Simulation summary

At the r2SCAN, for the best-conducting or the mean polarisation level, CdNi₂Sc₆ [Immm] (wavelength: 210, thickness: 10) (remark: above a zero of ε1 at 0.54 eV that is too damped to count) shows a lowest plasmon energy ħω_p (highest-conductivity or averaged polarization) of 13.01 eV. At the r2SCAN, for the best-conducting or the mean polarisation level, PtNbGe [Pnma] (remark: above a zero of ε1 at 0.72 eV that is too damped to count) shows a lowest plasmon energy ħω_p (highest-conductivity or averaged polarization) of 21.34 eV. At the r2SCAN, for the best-conducting or the mean polarisation level, AlCo₃Fe₂ [Cmmm] (remark: above a zero of ε1 at 1.12 eV that is too damped to count) shows a lowest plasmon energy ħω_p (highest-conductivity or averaged polarization) of 17.44 eV. According to r2SCAN, for the best-conducting or the mean polarisation, Ni₂TiMg₃ [Fd3̄m] (remark: above a zero of ε1 at 0.51 eV that is too damped to count) has a lowest plasmon energy ħω_p (highest-conductivity or averaged polarization) of 12.99 eV. According to r2SCAN+rVV10, for the best-conducting or the mean polarisation, SnTiSc [P4/nmm] (remark: above a zero of ε1 at 0.60 eV that is too damped to count) has a lowest plasmon energy ħω_p (highest-conductivity or averaged polarization) of 15.00 eV. At the PBEsol, for the best-conducting or the mean polarisation level, Ga₃CuTi₅ [P6₃/mcm] (wavelength: 555, thickness: 200) (remark: above a zero of ε1 at 1.77 eV that is too damped to count) shows a lowest plasmon energy ħω_p (highest-conductivity or averaged polarization) of 16.33 eV. According to r2SCAN+rVV10, for the best-conducting or the mean polarisation, In₂KSb₂ [P6₃/mmc] (remark: above a zero of ε1 at 0.83 eV that is too damped to count) has a lowest plasmon energy ħω_p (highest-conductivity or averaged polarization) of 11.35 eV. At the r2SCAN, for the best-conducting or the mean polarisation level, ZrRh₂Si [Pnma] (remark: above a zero of ε1 at 0.57 eV that is too damped to count) shows a lowest plasmon energy ħω_p (highest-conductivity or averaged polarization) of 19.87 eV. According to r2SCAN+rVV10, for the best-conducting or the mean polarisation, Ca3N [P-3m1] (remark: above a zero of ε1 at 2.58 eV that is too damped to count) has a lowest plasmon energy ħω_p (highest-conductivity or averaged polarization) of 10.54 eV. According to r2SCAN, for the best-conducting or the mean polarisation, A15 Zr3Sn [Pm-3n] (remark: above a zero of ε1 at 2.60 eV that is too damped to count) has a lowest plasmon energy ħω_p (highest-conductivity or averaged polarization) of 16.03 eV. At the r2SCAN, for the best-conducting or the mean polarisation level, ScTa5C5 [C2/m] (remark: above a zero of ε1 at 1.23 eV that is too damped to count) shows a lowest plasmon energy ħω_p (highest-conductivity or averaged polarization) of 22.89 eV. At the r2SCAN, for the best-conducting or the mean polarisation level, Ta₅B₆ [Cmmm] (remark: above a zero of ε1 at 2.51 eV that is too damped to count) shows a lowest plasmon energy ħω_p (highest-conductivity or averaged polarization) of 23.55 eV. According to r2SCAN, for the best-conducting or the mean polarisation, Ti₃GaN₂ [P6₃/mmc] (remark: above a zero of ε1 at 0.34 eV that is too damped to count) has a lowest plasmon energy ħω_p (highest-conductivity or averaged polarization) of 15.32 eV. According to r2SCAN, for the best-conducting or the mean polarisation, Sc₃SeS₂ [P3̄m1] has a lowest plasmon energy ħω_p (highest-conductivity or averaged polarization) of 2.71 eV. According to r2SCAN, for the best-conducting or the mean polarisation, Ti4AsN3 [P63/mmc] (remark: above a zero of ε1 at 0.65 eV that is too damped to count) has a lowest plasmon energy ħω_p (highest-conductivity or averaged polarization) of 16.13 eV. According to r2SCAN, for the best-conducting or the mean polarisation, Ta₄CN₃ [Pm3̄m] (remark: above a zero of ε1 at 4.06 eV that is too damped to count) has a lowest plasmon energy ħω_p (highest-conductivity or averaged polarization) of 20.17 eV.